First-principles data

At the DFT (LDA) level, Pt5PdGe2Si [Amm2] shows a heat of formation of -0.53 eV/atom. According to DFT (LDA), LiAl2 [Fm-3m] has a heat of formation of 0.16 eV/atom. At the DFT (r2SCAN) level, Pb₄SSe₃ [R3̄m] shows a heat of formation of -0.68 eV/atom. At the DFT (r2SCAN) level, KNaTiF₆ [P312] shows a heat of formation of -3.48 eV/atom.